First-principles data

[r²SCAN+rVV10] Tl3ErBi2Se6 (C2/m): hole effective mass at 6 degrees from the direction perpendicular to the ab plane = 0.48 m_0, hole effective mass at 6 degrees from the crystallographic a direction = 1.0 m_0, hole effective mass along b = 1.2 m_0
[r²SCAN+rVV10] GaInBa2S5 (Cmc2_1): hole effective mass along the a axis = 0.70 m_0, hole effective mass along the c axis = 2.6 m_0, hole effective mass along b = 3.3 m_0
[r²SCAN+rVV10] AlKCs2As2 (Ibam): hole effective mass along the c axis = 0.66 m_0, hole effective mass along the a axis = 0.91 m_0, hole effective mass along b = 6.9 m_0
[r²SCAN+rVV10] InBeRbCl4 (P2_1/m): hole effective mass along b = 0.87 m_0, hole mass mh at 2 degrees from [101] = 2.8 m_0, hole mass mh at 16 degrees from [10−1] = 30 m_0
[r2SCAN meta-GGA] SrCrO4 (I41/a): hole eff. mass (ab plane) = 3.5 m_0, hole effective mass along the c axis = 6.0 m_0
[r2SCAN meta-GGA] Eu4Na5Si4O16F (I-4): hole eff. mass (ab plane) = 39 m_0, hole effective mass along the c axis = 15 m_0
[r2SCAN meta-GGA] KSb2PO12S2 (P-1): hole mass mh at 6 degrees from [1−11] = 2.5 m_0, hole mass mh at 14 degrees from [110] = 8.9 m_0, hole mass mh at 21 degrees from [1−1−1] = 11 m_0
[r2SCAN meta-GGA] ZrCuNaSe3 (Pnma): hole effective mass along b = 0.35 m_0, hole effective mass along the c axis = 2.0 m_0
[r²SCAN+U] K2Cr(CO3)(PO4) (P21/m): hole effective mass along b = 3.5 m_0, hole effective mass along the a axis = 8.5 m_0
[r²SCAN+rVV10] Sr2SnGeSe4 (P2/m): hole mass mh at 9 degrees from [101] = 0.51 m_0, hole effective mass along b = 0.71 m_0, hole mass mh at 9 degrees from [10−1] = 1.0 m_0
[r²SCAN+rVV10] Sn2InSbSe5 (Cmc2_1): hole effective mass along the a axis = 0.61 m_0, hole effective mass along b = 0.86 m_0, hole effective mass along the c axis = 0.89 m_0
[r²SCAN+rVV10] NpHgGeI6 (P312): hole eff. mass (ab plane) = 1.6 m_0, hole effective mass along the c axis = 1.2 m_0